| Compound | Space group | System | Method | Remark | Result |
|---|---|---|---|---|---|
| ScF3(100) at its sixfold site | - | reaction Sc(acac)* + F* + Hacac(g) → Sc(acac)2* + HF(g) at a top Sc atom (originally bonded to 6 F), 1.62 nm² cell | rev-vdW-DF2//r2SCAN+rVV10 | not checked against measurements; a state may be metastable; crowded by its periodic images | reaction energy of the ligand's uptake 0.24 eV |
| MgCp2 adsorbed on TiN(111), with a full layer of O in the places of the next N, and H on one O in three | - | intact molecule, surface coverage 1.08 nm^-2 | r2SCAN+rVV10 | not checked against measurements; an idealized termination | electronic adsorption energy ΔE_ads, exothermic negative -0.75 eV |
| reaction Sc(N(CH3)2)3(g) + 3 Al(C2H5)3(g) → Al3Sc(s) + 3 CH3NCH2(g) + 9 C2H4(g) + 6 H2(g) | - | - | ωB97M-V with measured sublimation enthalpies and rev-vdW-DF2's formation energy of the solid | this method missed its lab check | enthalpy of reaction at 298 K 9.70 eV |
| SiGe (F-43m) with 6.25% of the Ge atoms replaced by In (1.5×10²¹ cm⁻³) | - | chemically ordered alloy, periodic neutral impurities, r2SCAN lattice of the undoped host, spin-orbit coupling neglected | LAK on r2SCAN geometries | not checked against measurements | energy shift upon doping of the lowest component of the split valence band maximum -0.944 eV; weight of the lowest split VBM level in the spectral function 11 %; energy shift upon doping of the second-lowest component of the split valence band maximum 0.274 eV; spectral weight of the second-lowest sublevel of the split valence band edge 87 % |
| SiS(g) + e⁻ → Si⁻(g) + S(g) | - | - | ωB97M-V//ωB97X-D3(BJ) | not checked against measurements | thermochemical threshold at 0 K 5.11 eV |
| free-standing hexagonal BN monolayer with one N atom replaced by F | - | - | rev-vdW-DF2 | such values missed their lab check | E(2+/+) - E_VBM -0.75 eV; CTL (+2/+1) w.r.t. vacuum -6.72 eV; E(+/0) - E_VBM -0.67 eV; CTL (+1/0) w.r.t. vacuum -6.64 eV; E(0/-) - E_VBM 4.50 eV; CTL (0/-1) w.r.t. vacuum -1.47 eV |
| one H2S molecule interacting with a free-standing graphene sheet with a ring hexavacancy whose 6 edge atoms are each bonded to one H atom | - | - | transition-state theory on RPBE-D3(0) on r2SCAN+rVV10 geometries | not checked against measurements; rough, by a factor of ten or more; no tunnelling | log10 k (through-sheet barrier-crossing rate k in s⁻¹ per opening, from gas at 1 bar, 25 °C) -41.4; log10 k (through-sheet barrier-crossing rate k in s⁻¹ per opening, from gas at 1 bar, 400 °C) -16.1 |
| Ir (iridium) | Fm-3m | freestanding (110) thin film (t = 2.32 nm), 17 monolayers, 300 K, transport along [1-10] | PBEsol on rescaled r2SCAN geometries | not checked against measurements | ballistic conductance per unit width for a Fermi level shift of -0.2 eV 43.4 G₀/nm; ballistic conductance per unit width for a Fermi level shift of -0.1 eV 44.9 G₀/nm; ballistic conductance per unit width for a Fermi level shift of +0.1 eV 47.5 G₀/nm; ballistic conductance per unit width for a Fermi level shift of +0.2 eV 48.4 G₀/nm |
| the gas-phase reaction AlCpI2 → AlCpI + I | - | - | a collision-limit estimate on r2SCAN-D4//PBE0-D3(BJ) with Lindemann falloff | not checked against measurements | log k upper limit (base 10, k in s⁻¹) at 300 °C and 100 Pa N2 -10.2 |
| subsurface interstitial O under the Ru/Si-terminated CsCl-type RuSi(110) surface | - | 1.4 O atoms/nm², most stable site up to 2.15 Å deep | rev-vdW-DF2 | - | largest atomic displacement in the host lattice 1.02 angstrom; lattice distortion energy of the host 2.33 eV |
| NiSi (nickel monosilicide) | Pnma | silver diffusion via vacancies, Ni sublattice, paired with V_Ni, lattice parameters b < a < c, rich limits at the elemental references or the onset of spontaneous vacancy formation, other compounds not considered | optB86b-vdW on r2SCAN geometries | the same calculation in r2SCAN missed its lab check; an upper bound; diffusion in real samples may be far faster | Q with thermal equilibrium vacancies (Ni-rich limit) 4.27 eV; Q with thermal equilibrium vacancies (Si-rich limit) 3.29 eV |
| F⁺ elimination from SnF3Cl⁺ in vacuum to yield SnF2Cl | - | - | ωB97M-V//ωB97X-D3(BJ) | not checked against measurements | ΔE_diss(0 K) 9.54 eV |